DFT results

When In$_{\mathrm{i}}$ migration in β-Ga$_{2}$O$_{3}$ (charge state +3) is calculated with r²SCAN (remark: In r2SCAN a form with the displaced host atom further from the guest, or the host further rearranged, lies up to 0.2 eV below the lowest compact form; this method missed its lab check), the activation energy for migration along [0 1 0] is 0.99 eV.
When O migration by the interstitial mechanism in SrBi2O6 (P-31m) (path: the easiest) is calculated with r2SCAN on a learned potential's paths, the migration energy is 1.41 eV.
We ran HSE06 on O-vacancy-assisted migration of O-site F in monoclinic ZrO$_{2}$ (charge state +3) (remark: The guest and the vacancy have formal charges of one sign, so they may repel, and be kept together only by the definition) and found that its energy barrier for migration within the (1 0 0) plane is 1.33 eV and its energy of the highest-lying transition state in which the impurity atom moves is 0.76 eV.
We ran HSE06 on O migration by the vacancy mechanism in TiO2 (rutile, charge +2) (remark: In 72 sites r2SCAN's value is 1.66 eV, so it may not be converged with the cell's size; r2SCAN's value in the smaller cell, where this and the later corrections are taken, differs from the larger cell's by 0.22 eV; not checked against measurements) and found that its migration barrier for the third-shortest hop (2.95 Å) is 1.91 eV.
We ran RPA+ on r2SCAN's orbitals on H$_{\mathrm{i}}$ migration in zinc-blende BN (charge state +1) (remark: this method missed its lab check) and found that its barrier to long-range migration in 3D is 0.39 eV.
When Mg-vacancy-assisted migration of Mg-site Zn in MgO (charge state -2) is calculated with r²SCAN (remark: 1 of the search's elastic bands or relaxations gave no result, which could hide a lower path), the E$_{mig}$ for 3D diffusion is 2.01 eV and the energy of the highest-lying transition state in which the impurity atom moves is 1.13 eV.
When Cl$_{\mathrm{i}}$ migration in 3C-SiC (charge state +1) is calculated with RPA+ on HSE06's orbitals (remark: this method missed its lab check), the barrier to long-range migration in 3D is 1.75 eV.
When S$_{\mathrm{i}}$ migration in ZnTe (charge state -2) is calculated with r²SCAN, the E$_{mig}$ for 3D diffusion is 1.05 eV.
When Fe$_{\mathrm{i}}$ migration in zircon-type ZrSiO$_{4}$ (charge state 0, unpaired electrons: 2) is calculated with HSE06 (remark: this method missed its lab check), the activation energy for migration along [0 0 1] is 0.33 eV.
When F$_{\mathrm{i}}$ migration in Si (charge state -1) is calculated with r²SCAN, the E$_{mig}$ for 3D diffusion is 0.61 eV.
When Ti$_{\mathrm{i}}$ migration in monoclinic HfO$_{2}$ (charge state +2) is calculated with HSE06 (remark: If the spin changes on the way, to 2 unpaired electrons, the barrier in r2SCAN could be as low as 2.66 eV; If the spin changes on the way, to 2 unpaired electrons, the barrier in HSE06 could be as low as 2.61 eV; this method missed its lab check), the activation energy for migration along [1 0 1] is 2.83 eV.
When P$_{\mathrm{i}}$ migration in β-Si$_{3}$N$_{4}$ (charge state -1) is calculated with HSE06, the migration barrier E$_{m}$ in the [0 0 1] direction is 0.69 eV.
When W$_{\mathrm{i}}$ migration in bixbyite In$_{2}$O$_{3}$ (charge state +6) is calculated with HSE06 (remark: r2SCAN's barrier changed by -1.14 eV from the smaller supercell to the larger, so it may not be converged in the cell's size; In r2SCAN a form with the displaced host atom further from the guest, or the host further rearranged, lies up to 1.2 eV below the lowest compact form), the E$_{mig}$ for 3D diffusion is 1.93 eV.
We ran r2SCAN on a learned potential's paths on Mo$_{\mathrm{i}}$ migration in HfMo$_{2}$ (Fd$\bar{3}$m) (path: the easiest) and found that its migration energy is 0.47 eV.
When migration of the Ba vacancy in BaSiO$_{3}$ (P2$_{1}$2$_{1}$2$_{1}$) (ion charge: 2, path: the easiest) is calculated with HSE06 on a learned potential's paths, the migration energy is 0.75 eV.
When S$_{\mathrm{i}}$ migration in rutile SnO$_{2}$ (charge state +2) is calculated with HSE06, the migration barrier E$_{m}$ in the [0 0 1] direction is 1.40 eV.
When W$_{\mathrm{i}}$ migration in rutile GeO$_{2}$ (charge state +6) is calculated with RPA+ on HSE06's orbitals (remark: r2SCAN's barrier changed by -0.87 eV from the smaller supercell to the larger, so it may not be converged in the cell's size; In r2SCAN a form with the displaced host atom further from the guest, or the host further rearranged, lies up to 0.9 eV below the lowest compact form; this method missed its lab check), the activation energy for migration along [0 0 1] is 1.81 eV.
When migration of the K vacancy in rock-salt KH (charge state -1) is calculated with RPA+ on r2SCAN's orbitals, the E$_{m}$ (shortest jump, 4.00 Å) is 0.50 eV.
We ran HSE06 on a learned potential's paths on migration of the Ba vacancy in Ba$_{3}$Sc$_{2}$O$_{5}$S (P4/mmm) (ion charge: 2, path: the easiest) and found that its migration energy is 1.99 eV.
When Ti$_{\mathrm{i}}$ migration in CdTe (charge state +1, unpaired electrons: 3) is calculated with r²SCAN (remark: The search reached its limit of time before it had tried every likely hop, so a lower path is likelier than usual), the E$_{mig}$ for 3D diffusion is 0.80 eV.
When migration of the Zn vacancy in defect chalcopyrite ZnIn$_{2}$Te$_{4}$ (ion charge: 2, path: the easiest) is calculated with r2SCAN+rVV10 on a learned potential's paths, the migration energy is 1.31 eV.
We ran r²SCAN on N$_{\mathrm{i}}$ migration in wurtzite BeO (charge state -3) (remark: this method missed its lab check) and found that its barrier to long-range migration in 3D is 2.94 eV.
We ran HSE06 on N$_{\mathrm{i}}$ migration in GaSb (charge state 0, unpaired electrons: 1) (remark: The search reached its limit of time before it had tried every likely hop, so a lower path is likelier than usual; The final single points moved r2SCAN's barrier by +0.23 eV, so it depends on the k-points, or on which electronic state a run finds) and found that its barrier to long-range migration in 3D is 0.73 eV.
When Ta$_{\mathrm{i}}$ migration in AlN (charge state +2, unpaired electrons: 1) is calculated with r²SCAN, the energy barrier for migration within the (0 0 1) plane is 1.54 eV and the upper-bound migration barrier for 3D percolation is 2.02 eV.
When Cu-vacancy-assisted migration of Cu-site Cr in Cu is calculated with r²SCAN, the E$_{mig}$ for 3D diffusion is 0.74 eV, the energy of the highest-lying transition state in which the impurity atom moves is 0.63 eV, the activation energy for diffusion is 1.88 eV, the formation energy of a vacancy is 1.18 eV and the E$_{b}$(sol–vac) (attraction positive) is 0.03 eV. Measurements on Cu (Fm-3m) find an activation energy of diffusion of 53.5 kcal/mol (for Cr, bulk (lattice) diffusion, tracer).
We ran r2SCAN on a learned potential's paths on Li migration by the interstitial mechanism in LiTa3O8 (C2/c) (charge: 1, path: the easiest) and found that its migration energy is 0.49 eV.
When O-vacancy-assisted migration of O-site S in tetragonal SrTiO$_{3}$ (charge state +2) is calculated with HSE06, the E$_{mig}$ for 3D diffusion is 0.87 eV and the energy of the highest-lying transition state in which the impurity atom moves is 0.72 eV.
When Sb migration by the interstitial mechanism in GaN (wurtzite, charge -1) is calculated with RPA+ on HSE06's orbitals (remark: In r2SCAN a form with the displaced host atom further from the guest, or the host further rearranged, lies up to 0.3 eV below the lowest compact form; this method missed its lab check), the (0 0 1) in-plane migration barrier is 2.04 eV.
When Ge$_{\mathrm{i}}$ migration in θ-Al$_{2}$O$_{3}$ (charge state 0) is calculated with r²SCAN, the migration barrier E$_{m}$ in the [0 1 0] direction is 0.40 eV and the (1 0 0) in-plane migration barrier (upper bound) is 3.03 eV.
When Pt$_{\mathrm{i}}$ migration in Ge (charge state 0) is calculated with RPA+ on r2SCAN's orbitals, the barrier to long-range migration in 3D is 0.47 eV.
We ran HSE06 on Ar$_{\mathrm{i}}$ migration in ordered zinc-blende Si$_{0.5}$Ge$_{0.5}$ (charge state 0) and found that its barrier to long-range migration in 3D is 1.44 eV.
We ran r2SCAN on a learned potential's paths on In$_{\mathrm{i}}$ migration in In (I4/mmm) (path: the easiest) and found that its migration energy is 0.03 eV.